First-principles data

## uncovered TiN(100) compared with amorphous SiO2 having an OH density of 4.1 nm⁻², initial uptake of MoCl5 after the inhibitor pivalic acid (100 Pa; a full layer wherever it stays), precursor pressure of 10 Pa
transition-state theory on r²SCAN+rVV10 (no better than guessing on published processes) results
remark: this method missed its lab check on sticking probabilities; first steps on ideal surfaces, not a film's selectivity; one patch of a glass that a learned potential made; the limits are for a further step that takes 1 s or no time; the slab has a lower form; this approach missed its lab check on selectivity; uptake on TiN(100) may be too low
lower-bound estimate of the decadic logarithm of the uptake-rate ratio of TiN(100) to SiO2 at 250 °C: -19.5
upper end of the estimated range of log10 of the TiN(100)-to-SiO2 uptake rate ratio at 250 °C: 14.2